Q: What does r²SCAN give for the (101) surface of Ba5CaMg4 [P4/mmm] (8.4 Å film)?
A: The avg. NN distance r_NN is 3.676 angstrom, the vertical distance between the film's topmost and bottommost nuclei is 8.467 angstrom and the closest atom–atom distance is 3.395 angstrom.

Q: What does r²SCAN give for the (101) surface of Ga₂CuTe₄ [I4̄2m] (15.5-Å-thick slab)?
A: The avg. NN distance r_NN is 2.570 angstrom, the vertical distance between the film's topmost and bottommost nuclei is 14.67 angstrom and the closest atom–atom distance is 2.494 angstrom.

Task: estimate the GGA-PBEsol result for the (100) surface of TaMnPt2 [I4/mmm] (7.7 Å film).
Answer: avg. NN distance r_NN 2.684 angstrom, vertical distance between the film's topmost and bottommost nuclei 6.282 angstrom and closest atom–atom distance 2.609 angstrom

Q: What does HSE06 give for the (100) surface of LiKS [P4/nmm] (8.5-Å-thick slab)?
A: The avg. NN distance r_NN is 2.609 angstrom, the vertical distance between the film's topmost and bottommost nuclei is 6.665 angstrom and the closest atom–atom distance is 2.357 angstrom.